We ran PBEsol on the 1/2⟨110⟩ dislocation of 60° character in Al in No. 225 (Burgers vector 1/2⟨110⟩, line along ⟨110⟩, glide plane (111), dipole array with cores 24 Å apart) (remark: not checked against measurements) and found that its excess volume per unit length is 3.3 Å³/Å.